First-principles data

| Compound | Theory | Maximum polar LO phonon wavenumber [cm^-1] |
|---|---|---|
| polar Dion–Jacobson phase CsNdNb2O7 | r²SCAN | 942 |